First-principles data

Crystal & System & Functional & Result \\
\hline
INT2, aqueous Si–N bond cleavage of silicon nitride cluster SiF3–NHSi(OH)3 by F⁻ & 3 further explicit waters, etchant at 1 mol/L, associative path; at this point: adduct & B3LYP-D4/C-PCM & length of the Si–N bond to the leaving group 1.785 Å; interatomic distance between Si and O in the new bond 1.977 Å; angle between the newly formed bond and the leaving-group bond 90 ° \\
transition state 1 of the Si(NHSiH$_3$)(NH$_2$)$_2$-NHSiH$_3$ + H$_2$F$_3$⁻ reaction in water (Si-N cleavage, silicon nitride cluster model) & 3 further explicit waters, etchant at 1 mol/L, associative path; at this point: Si-F forms & B3LYP-D4/C-PCM & length of the Si–N bond to the leaving group 1.716 Å; imaginary frequency (absolute value) 44 1/cm; forming Si–F bond distance 2.714 Å; angle between the incoming and leaving groups at the reaction center 173 ° \\
second reaction intermediate for cleavage of the Si–N bond in Si(NH$_2$)$_2$(OH)-NHSiH$_3$ (silicon nitride cluster model) by HF$_2$⁻ in aqueous solution & 4 further explicit waters, etchant at 1 mol/L, associative path; at this point: adduct & B3LYP-D4/C-PCM & length of the Si–N bond to the leaving group 1.969 Å; interatomic distance between Si and F in the new bond 1.707 Å; angle between the newly formed bond and the leaving-group bond 177 ° \\
intermediate of the aqueous Si(CH$_2$SiH$_3$)(OH)$_2$-NHSiH$_3$ + H$_2$F$_3$⁻ reaction (Si–N cleavage, SiCN cluster model) & 3 further explicit waters, etchant at 1 mol/L, associative path; at this point: adduct & B3LYP-D4/C-PCM & length of the Si–N bond to the leaving group 2.104 Å; interatomic distance between Si and F in the new bond 1.702 Å; angle between the newly formed bond and the leaving-group bond 176 ° \\